HfTiGe2 (space group Amm2), (010) surface, 7.6 Å film by DFT-LDA (remark: doubtful: it includes the strain energy of another functional's geometry) => surface energy 1.9 J/m2